At the harmonic transition-state theory on rev-vdW-DF2 level, scission of surface-bound CHCCC into surface-bound CHC and C2 on Mo(321) (remark: this method missed its lab check on barriers) shows a log10 of the forward rate constant in s⁻¹ (200 °C) of 9.3, a log10 of the forward rate constant in s⁻¹ (300 °C) of 10.0, a log10 of the forward rate constant in s⁻¹ (400 °C) of 10.5 and a log10 of the backward rate constant in s⁻¹ (300 °C, per site at unit coverages) of 2.8.

According to r2SCAN+rVV10//rev-vdW-DF2, atomic nitrogen adsorbed on cobalt (0001) (remark: the same calculation in rev-vdW-DF2 missed its lab check) has a formation energy (against NH3(g) and H2(g)) of 0.83 eV.

At the LAK ΔSCF on r2SCAN geometries level, a Ga atom (with a share of the trapped electrons; neighbours O at 1.88, 1.94 and 1.97 Å; nearest metal Zn at 2.44 Å; 1.76 Å from the defect) at an O vacancy (charge 0; the missing O was bonded to 1 In, 1 Ga and 2 Zn; nearest metals Zn at 1.7 Å, Ga at 1.8 Å, Zn at 2.3 Å, In at 2.4 Å and Zn at 2.9 Å) in amorphous InGaZnO4 generated with a cooling rate of 3 K/ps (remark: not checked against measurements; a learned potential made the glass) shows a core-level Ga 2p binding-energy shift (relative to its element's mean in the defect-free film) of -0.20 eV.

At the r2SCAN+rVV10 level, CF4 adsorbed on Si(110), with one H on each top Si atom (coverage 0.80 per nm², intact) shows a deformation energy of the surface of 0.00 eV, a deformation energy of the adsorbate of 0.00 eV, an interaction energy of the deformed adsorbate and surface of -0.15 eV, a nonlocal dispersion term of the adsorption energy of -0.11 eV, a zero-point energy change on adsorption of 0.01 eV and a highest harmonic wavenumber of the adsorbate of 1240 cm-1.

According to DFT-PBEsol, monoclinic (P21/c) HfO2 with Ce on 6.25% of the cation sites, with the dopants filling adjacent cation planes in turn, normal to the polar phase's c axis (stress-free, Hf30Ce2O64 cell) (remark: not checked against measurements) has an energy relative to the polar Pca21 phase of -44.1 meV per formula unit.

At the transition-state theory on rev-vdW-DF2//r2SCAN+rVV10 level, the reaction O-H* + Hf(OtBu)4 → O-Hf(OtBu)3* + tBuOH (Hf(OtBu)4 = tetrakis(tert-butoxo)hafnium) at a full inhibitor layer of bis(dimethylamino)dimethylsilane (bound by SiMe2(NMe2)2 + H* → SiC4H12N* + C2H7N; 2.1 per nm²), less one molecule per cell, on amorphous SiO2 with 4.1 OH/nm² (1.45 nm² slab cell, gas phase at 10 Pa) (remark: not checked against measurements; crowded by its periodic images; one patch of a glass that a learned potential made; the reference layer relaxed to a lower form; the slab has a lower form; with estimated vibrations) shows a log10 of the net rate per site in s⁻¹, ignoring competing reactions (150 °C) of -3.1, a log10 of the net rate per site in s⁻¹, ignoring competing reactions (250 °C) of -3.6 and a log10 of the net rate per site in s⁻¹, ignoring competing reactions (350 °C) of -3.9.

At the rev-vdW-DF2 level, adsorbed cyclo-CH2CH2CHCHCH2CHCHCH on the (111) surface of rhodium shows a shortest bond from adsorbate C to surface Rh of 2.12 Å and a longest C-C bond length within the adsorbate of 1.52 Å.

At the transition-state theory on rev-vdW-DF2//r2SCAN+rVV10 level, the reaction [C5H7O2]* + MoCl5 → Cl* + [C5H7O2]MoCl4* at a full inhibitor layer of acetylacetone (enol) (bound by Hacac + OH* → C5H7O2* + H2O; 3.0 per nm²), less one molecule per cell, on hydroxylated monoclinic ZrO2 (-111) surface with a bridging OH density of 4.5 nm⁻² (1.33 nm² slab cell, gas phase at 10 Pa) (remark: not checked against measurements; no saddle was found; other bonds change too; the product can fall back, so it assumes a further step that takes 1 s; the products lie above the transition state; the reference layer relaxed to a lower form; with estimated vibrations) shows a log10 of the net rate per site in s⁻¹, ignoring competing reactions (250 °C) of -15.7, a log10 of the net rate per site in s⁻¹, ignoring competing reactions (400 °C) of -15.3 and a log10 of the net rate per site in s⁻¹, ignoring competing reactions (550 °C) of -15.1.

At the optB86b-vdW level, bilayer α-In2Se3 (tetrahedral sides facing away from each other) sliding from AbBcA BaCcB to AbBcA CbAaC stacking (under +4% biaxial strain, stacking listed bottom to top, anions in uppercase) (remark: not checked against measurements; rough, as the gap is nearly or fully closed; sensitive to the choice of valence shells) shows an energy of a shear domain wall (Frenkel-Kontorova model) of 0.691 eV/nm, an energy of a tensile domain wall (Frenkel-Kontorova model) of 1.239 eV/nm and a width of a tensile domain wall (Frenkel-Kontorova model) of 4.70 nm.

According to PBE0-D3(BJ) on r2SCAN+rVV10 geometries, the reaction Hf-O + HF → Hf-F + H-O of one molecule with one Hf-O bond in amorphous HfO2 network (one 1.92 Å bond screened for low saddle-point and product energies, nearest neighbours 7 O for the attacked Hf and 2 Hf for the leaving O, whose bond angle is 113°) (remark: the same calculation in r2SCAN+rVV10 missed its lab check on reaction energies; a learned potential made the glass; other bonds change too; the search is unsure in glasses with a metal; the molecule falls apart with no barrier; the attacked bond doesn't fully break) has a reaction energy (from the free gas and the empty glass, negative if favourable) of -1.54 eV.

According to RPBE//rev-vdW-DF2, H loss from cyclo[C(CH2CH3)CH2CH2CH2CH2]* to the surface, giving cyclo[C(CH2CH3)CH2CH2CH2CH]* + H*, on Ru(10-11) has an activation barrier from the adsorbed reactant of 0.10 eV.

According to BEEF-vdW on rev-vdW-DF2 geometries, an ordered monolayer of the thiol C8H18S (R-SH → RS* + ½ H2, R = octyl) on bare Ag(111) substrate (areal density 4.63 nm⁻², 1-molecule supercell) (remark: this kind of calculation missed its lab check; without the metal adatoms that real thiolates bind; such changes were mostly too negative) has a change in work function on coating of -0.35 eV.

At the r2SCAN+rVV10 level, wz-AlN:Zn,Si with 25% Zn and 25% Si as percentages of all cation sites (unstressed, disorder represented by a single Al24Zn12Si12N48 quasirandom cell) shows an effective coordination number of N of 3.6 and a mean bond length of N of 1.855 Å.

According to LAK + Boltzmann transport, bcc Mo(110) under a thin melt-quenched TiN layer (layer of 45 atoms per nm², mean of 2 samples, 112 Å² surface cell) (remark: the same calculation in r2SCAN missed its lab check; a learned potential made the layer; so thin a layer can crystallize, which makes the result depend on the cell) has a diffuseness 1 - p of electron scattering (share of drift momentum lost, 0 if specular) of 0.727, an added resistivity times thickness per surface of a thick film (averaged over current directions) of 7.91 μΩ cm nm, an added resistivity times thickness per surface of a thick film (current along [001]) of 9.31 μΩ cm nm and an added resistivity times thickness per surface of a thick film (current along [1-10]) of 6.52 μΩ cm nm.

According to PBE0-D3(BJ)//ωB97X-D3(BJ), gaseous Os(OH)4 (name: tetrahydroxoosmium) (remark: not checked against measurements; a ground state's spin is unsure) has a vertical ionization energy of 8.94 eV, an adiabatic ionization energy of 8.06 eV, a vertical electron affinity of 1.84 eV and an adiabatic electron affinity of 2.31 eV.

At the PBEsol + Boltzmann transport with a constant mean free path level, HfRhGe in Pnma, #62 (r2SCAN-relaxed structure, b < a < c) (remark: not checked against measurements) shows a transverse orbital magnetoresistance Δρ/ρ (averaged over three axes, with field times mean free path at 100 T nm) of 1.3 %, a transverse orbital magnetoresistance Δρ/ρ (averaged over three axes, with field times mean free path at 1000 T nm) of 31 %, a longitudinal orbital magnetoresistance Δρ/ρ (averaged over three axes, with field times mean free path at 100 T nm) of 0.57 % and a longitudinal orbital magnetoresistance Δρ/ρ (averaged over three axes, with field times mean free path at 1000 T nm) of 15 %.

According to LAK on r2SCAN geometries, a Ga atom (bonded to 4 O; 3.14 Å from the defect) at an O vacancy holding two H (charge +2; as one H on metal and a hydroxyl; the missing O was bonded to 3 Ga; nearest metals Ga at 1.6 Å, Ga at 2.0 Å, Ga at 2.7 Å, Ga at 3.4 Å and Ga at 3.4 Å) in amorphous Ga-Zn oxide (Ga:Zn = 2:1) (remark: such values missed their lab check; a learned potential made the glass; includes a lasting rearrangement of the glass) has a quadrupole coupling C_Q of ⁷¹Ga of 14.9 MHz.

At the rev-vdW-DF2 level, the reaction Si(CH3)(OC(CF3)(CHC(CF3)(O)))* → hfac* + SiCH3* on Cu(111) (hfac: hexafluoroacetylacetonate) shows a Si-O distance in the transition state (breaking bond) of 2.56 Å, a magnitude of the transition state's imaginary frequency (rigid slab) of 68 cm-1, a net Bader charge on the adsorbate in the transition state of -0.30 e and a zero-point correction to the forward barrier of 0.02 eV.

At the optB88-vdW//rev-vdW-DF2 level, CH3C adsorbed on Si/Ti-terminated C54-TiSi2(131) (axes a < b < c) (remark: the same calculation in rev-vdW-DF2 missed its lab check) shows a formation energy (against CH4(g) and H2(g)) of 1.30 eV.

According to PBE0-D3(BJ)//ωB97X-D3(BJ), the gas-phase dissociative ionization e⁻ + As(OMe) → As⁺ + OCH3 + 2 e⁻ (remark: not checked against measurements; an atom's spin-orbit lowering may be too small) has a thermochemical threshold energy at 0 K of 12.45 eV.

At the scalar-relativistic Hartree-Fock level, a neutral Te atom interacting with a neutral Hg atom in vacuum (lowest state found, referenced to the free atoms) (remark: not checked against measurements) shows an interaction energy (0.4 Å apart) of 8916.0 eV, an interaction energy (0.45 Å apart) of 6246.1 eV, an interaction energy (0.5 Å apart) of 4535.9 eV, an interaction energy (0.6 Å apart) of 2560.2 eV, an interaction energy (0.7 Å apart) of 1492.1 eV and an interaction energy (0.8 Å apart) of 900.2 eV.

At the PBEsol on rescaled r2SCAN geometries level, a free-standing (001) nanofilm (thickness 0.79 nm) of Mo2N in I41/amd, #141 (number of atomic layers N = 12) shows a density of states at the Fermi level of 0.448 states/(eV atom).

At the ωB97X-D3(BJ) level, gaseous SiHMeCl2 (name: dichloro(methyl)silane) shows a Hirshfeld charge on the Si atom of 0.36 e, a Hirshfeld charge on the lone H on the central Si of -0.06 e, a Hirshfeld charge on the methyl ligand of -0.05 e and a Hirshfeld charge on each Cl atom of -0.12 e.

According to transition-state theory on rev-vdW-DF2//r2SCAN+rVV10, the reaction N-H* + Hf(NMe2)4 → N-Hf(NMe2)3* + HNMe2 (Hf(NMe2)4 = tetrakis(dimethylamido)hafnium) on AlN(0001) with 75% of the surface Al atoms bearing NH2 and 25% bearing NH3 (1.00 nm² slab cell, gas phase at 10 Pa) (remark: this method missed its lab check on sticking probabilities; crowded by its periodic images; the polar slab has an unscreened field) has a Arrhenius activation energy of the reaction from the adsorbed state (250 °C) of 0.70 eV, a log10 of the rate constant of the reaction from the adsorbed state in s⁻¹ (250 °C) of 4.4 and a log10 of the reaction probability per collision (250 °C) of -10.8.

According to DFT-r2SCAN, Al substituting for Ga at an undissociated basal screw dislocation in GaN in P63mc, #186 (Burgers vector 1/3⟨11-20⟩, line along ⟨11-20⟩, core structure: shuffle set, in the middle of a six-membered ring, one defect per 12.7 Å of line) has a distance from Al to its nearest atom (in the bulk, charge 0) of 1.89 Å, a Löwdin charge of Al (in the bulk, charge 0) of 1.11 e and a relaxation volume (in the bulk, charge 0) of -2.0 Å³.

At the RPBE level, a 4-atom Ti cluster on bare TiN(111), ending in Ti (putative global minimum, unreacted with the surface) (remark: the same calculation in r2SCAN+rVV10 missed its lab check; the program warned about an electronic state; the slab's magnetism may be an artefact) shows a binding energy per atom against isolated adatoms (positive if bound) of 0.33 eV and an energy to detach one atom as an isolated adatom of 0.53 eV.

According to ωB97M-V//r2SCAN+rVV10, SiMe2(NMe2)2 adsorbed on β-Si3N4(0001) with 6.0 NH2 and 6.0 NH per nm² (intact molecule, surface coverage 0.67 nm^-2) (remark: not checked against measurements) has an adsorption energy (negative if bound) of -0.64 eV.

According to r2SCAN with HSE06 band edges, the point defect B_Al in InAl7N8 in Cm, #8 (chemically ordered alloy, 4b site, 4 N neighbors, mean bond length 1.89 Å) (remark: the host's gap may be too narrow) has a transition level above valence band (+1/0) of 0.98 eV and a transition level below conduction band (+1/0) of 3.55 eV.

According to DFT-r2SCAN, the point defect As_i in sapphire (Al2O3) (q = +3) has a distance from As to O (the 3 nearest O) of 1.76 Å, a stretching force constant between As and O (the 3 nearest O) of 21.4 eV/Å², a distance from As to Al (the nearest Al) of 2.32 Å and a stretching force constant between As and Al (the nearest Al) of 12.8 eV/Å².

At the ωB97M(2)//PBE0-D3(BJ) level, the gas-phase reaction Cu(acac)(PMe3) → Cu(acac) + PMe3 (acac: acetylacetonato) (remark: this method missed its lab check) shows a bond dissociation enthalpy at 298 K of 187.1 kJ/mol.